Calculated properties

Q: What does ωB97X-D3(BJ) give for gaseous RuO(CH3O)F3?
A: The dipole moment is 3.63 D.

Q: What does DFT (r2SCAN) give for V_O-mediated C_O diffusion in θ-Al2O3 [C2/m, monoclinic] (path: the lowest for long-range travel along one line, charge 0) (remark: depends on the cell's size; not checked against measurements)?
A: The migration barrier is 3.27 eV, the migration volume (positive if pressure raises the barrier) is -1.4 Å³, the slope of the migration barrier with tensile biaxial strain in the (001) plane is 677 meV/% and the slope of the migration barrier with tensile strain under uniaxial stress along [100] is 599 meV/%.

Task: estimate the DFT (r2SCAN) result for an In atom (bonded to 5 O and 1 H; to 6 O without the defect; 2.07 Å from the defect) at an O vacancy holding two H (charge 0; as two H on metals; the missing O was bonded to 2 In, 1 Ga and 1 Zn; nearest metals In at 2.0 Å, Ga at 2.3 Å, Zn at 2.6 Å, In at 2.6 Å and Zn at 3.5 Å) in low-density a-InGaZnO4 model with ρ = 4.75 g·cm⁻³ (remark: not checked against measurements; a learned potential made the glass; includes a lasting rearrangement of the glass; with the core hole its sign may differ).
Answer: initial-state In 1s binding-energy shift (relative to its element's mean in the defect-free film) -0.02 eV and initial-state In 1s binding-energy shift (relative to the same atom without the defect) 0.16 eV

Task: estimate the RPBE//rev-vdW-DF2 result for the reaction Ni(tmeda)Cl2* + SiCl3* → Ni(tmeda)Cl* + SiCl4* on Ni/Si-terminated NiSi(010) (axes b < a < c) (tmeda: tetramethylethylenediamine) (remark: may include a sideways shift of the top layer, which this method favours).
Answer: activation barrier from the separately adsorbed reactants 1.73 eV